{"compound": "SrAuBiSe3 (strontium gold bismuth selenide)", "space_group": "P21/m", "system": "neutral Sr-on-Bi antisite defect, pure-element reservoirs, 24-atom supercell", "method": "WC", "remark": "doubtful: it includes the strain energy of another functional's geometry", "ΔEf [eV]": -2.68}
{"compound": "ZrGa2 intermetallic", "space_group": "Cmmm", "system": "(010) face, slab thickness = 6.4 Å", "method": "AM05", "remark": "doubtful: it includes the strain energy of another functional's geometry", "surface energy [J/m^2]": 1.40}
{"compound": "anti-ReO3-type trisodium nitride", "system": "neutral N monovacancy, 32-atom simulation cell, N-rich chemical potentials", "method": "optB88-vdW", "remark": "doubtful: it includes the strain energy of another functional's geometry", "ΔEf [eV]": 0.10}
{"compound": "Mn2CrGeN", "space_group": "I4/mcm", "system": "(100) surface, 5.2 Å film", "method": "hybrid DFT (HSE06)", "density of states within about 0.2 eV of the Fermi energy [states/eV per atom]": 0.269, "near-EF spin polarization [%]": -33.34, "maximum atom-resolved spin moment [μB]": 3.480}